Calculated properties

At the PET-MAD-S 1.6 (machine-learned potential) level, trigonal Ta10Ge7 (P-31m) shows an elastic constant C44 of 78.80 GPa, a Poisson's ratio (Hill average) of 0.274, a longitudinal speed of sound in a polycrystal of 4.567 km/s, a transverse speed of sound in a polycrystal of 2.547 km/s and an elastic Debye temperature of 331.6 K.

According to PET-OMat-S+D3(BJ) (machine-learned potential), tetragonal InCs2Cl5 (I4mm) has an elastic constant C44 of 5.22 GPa, a Poisson's ratio (Hill average) of 0.319, a longitudinal speed of sound in a polycrystal of 2.289 km/s, a transverse speed of sound in a polycrystal of 1.181 km/s and an elastic Debye temperature of 119.0 K.

According to GFN1-xTB (tight binding), hexagonal Ti4C3Bi (P63/mmc) has an elastic constant C44 of 42.10 GPa and a Poisson's ratio (Hill average) of 0.336.

At the PBEsol level, rhombohedral In2Cd2O5 (R3m) shows an elastic constant C44 of 22.61 GPa, a Poisson's ratio (Hill average) of 0.405, a longitudinal speed of sound in a polycrystal of 4.975 km/s, a transverse speed of sound in a polycrystal of 1.987 km/s and an elastic Debye temperature of 274.2 K.